Compound & Method & Remark & Nearest-neighbour distance to Zn at the saddle point for the most facile hop [Å] & Height above the topmost atom of the clean surface at the saddle point of the lowest-barrier hop [Å] & Bader charge at the saddle point of the lowest-barrier hop [e] & Magnitude of the adatom's Hirshfeld spin moment at the transition state of the lowest-barrier hop [Bohr magnetons] \\
\hline
one adsorbed C atom on an Zn(0001) substrate & r2SCAN+rVV10 & - & 1.90 & 1.47 & -1.05 & 0.00 \\
a single Zn adatom on two layers of pseudomorphic Zn on Cu(100) & r2SCAN+rVV10 & probably depends on the cell's size; the added element's arrangement is assumed & 2.42 & 1.25 & 0.02 & 0.00 \\